r2SCAN+rVV10 run on free-standing single layer of 1T-HfSe2 with one adsorbed bismuth atom (remark: such values missed their lab check) finished: double donor level (2+/+) above Ev = -0.02 eV, double donor level (2+/+) below Ec = 0.98 eV, Fermi-level position of the +2/+1 charge-state transition, with the vacuum level as zero = -5.92 eV, donor level (+/0) above Ev = 0.71 eV, donor ionization energy (+/0) = 0.24 eV, Fermi-level position of the +1/0 charge-state transition, with the vacuum level as zero = -5.18 eV
DD-RSH-CAM run on rhombohedral YOF (R-3m, #166), S_F (remark: an unsure finite-size correction; the host's gap may be too wide; this method missed its lab check) finished: transition level (5+/+) above Ev = 3.35 eV, transition level (5+/+) below Ec = 5.17 eV
r2SCAN with HSE06 band edges run on InAl7N8 (Cm), interstitial Si, an ordered alloy (remark: a lower state may be missing; not converged with the cell's size; an unsure finite-size correction; the host's gap may be too narrow) finished: transition level (2+/0) above Ev = 3.39 eV, transition level (2+/0) below Ec = 1.14 eV
r2SCAN+rVV10 with HSE06 band edges run on rhombohedral GeTe, B_Ge (remark: spin-orbit coupling matters here, and is left out; a charge may not be stable; this method missed its lab check) finished: acceptor ionization energy (0/-) = 0.66 eV, acceptor level (0/-) below Ec = 0.06 eV
r2SCAN with HSE06 band edges run on AlAs (aluminum arsenide), N_i (remark: a lower state may be missing) finished: donor level (+/0) above Ev = 0.32 eV, donor ionization energy (+/0) = 1.77 eV, acceptor ionization energy (0/-) = 1.23 eV, acceptor level (0/-) below Ec = 0.86 eV, transition level (-/3-) above Ev = 1.69 eV, transition level (-/3-) below Ec = 0.40 eV
DD-RSH-CAM run on In3AlAs4 (P-43m), interstitial Cl, an ordered alloy (remark: a lower state may be missing; spin-orbit coupling matters here, and is left out; this method missed its lab check) finished: transition level (+/-) above Ev = 0.90 eV, transition level (+/-) below Ec = 0.25 eV
DD-r2SCAN run on cubic In2O3, Fe_In, charge-state-specific ground-state geometry (remark: not checked against measurements) finished: donor level (+/0) above Ev = 0.98 eV, pressure dependence of the (+1/0) level above EV, d(ET − EV)/dP = 6 meV/GPa, d(EC − ET)/dp, +1/0 level = 30 meV/GPa
r2SCAN with HSE06 band edges run on 3C-SiC, Au_Si (remark: spin-orbit coupling matters here, and is left out; less sure for a partly filled d or f shell) finished: donor level (+/0) above Ev = 0.83 eV, donor ionization energy (+/0) = 1.40 eV, acceptor ionization energy (0/-) = 1.84 eV, acceptor level (0/-) below Ec = 0.38 eV
r2SCAN with HSE06 band edges + a polaron self-interaction correction run on ordered Ga0.125Al0.875N (Cm, #8), B_Ga, ordered alloy (remark: may be too deep; a charge may not be stable; the host's gap may be too narrow) finished: donor level (+/0) above Ev = 0.08 eV, donor ionization energy (+/0) = 5.15 eV
r2SCAN with HSE06 band edges run on ordered Sc0.125Al0.875N (Cm, #8), Cr_Al, ordered compound, not a random alloy, Wyckoff site 2a, 4 × N at d_avg = 1.91 Å (remark: less sure for a partly filled d or f shell; the host's gap may be too narrow; this method missed its lab check) finished: double acceptor level (-/2-) above Ev = 4.72 eV, double acceptor level (-/2-) below Ec = 0.63 eV
r2SCAN with HSE06 band edges + a polaron self-interaction correction run on YAG (Al5Y3O12) (Ia-3d, #230), Na_Y (remark: the host's gap may be too narrow) finished: double acceptor level (-/2-) above Ev = 2.09 eV, double acceptor level (-/2-) below Ec = 4.16 eV
r2SCAN with HSE06 band edges run on zinc-blende GaP (F-43m), Ni on Ga's site (remark: less sure for a partly filled d or f shell; this method missed its lab check) finished: acceptor ionization energy (0/-) = 0.66 eV, acceptor level (0/-) below Ec = 1.60 eV, double acceptor level (-/2-) above Ev = 1.61 eV, double acceptor level (-/2-) below Ec = 0.64 eV; vs experiment: GaP (F-43m): defect level above the valence band 0.51 eV (for Ni, first acceptor, substitutional, DLTS), defect level below the conduction band 0.82 eV (for Ni, acceptor, one of two levels), defect level above the valence band 1.57 eV (for Ni, second acceptor level, Ni2+/Ni+, Ga site, optical), defect level below the conduction band 0.82 eV (for Ni, second acceptor, substitutional, DLTS and transient capacitance)